Calculations on GaInNAs (space group P3m1) with PET-OMat-S (machine-learned potential) yield a formation energy of 0.2 eV/atom.
Calculations on In2NaLiO2 (indium sodium lithium oxide) (space group P4/mmm) ((1,1) superlattice) with MACE-MPA-0 (machine-learned potential) yield a shear modulus (Hill average) of 38.17 GPa, a Young's modulus (Hill average) of 96.66 GPa, an elastic constant C11 of 111.2 GPa, an elastic constant C12 of 29.16 GPa, an elastic constant C13 of 26.43 GPa and an elastic constant C33 of 280.2 GPa.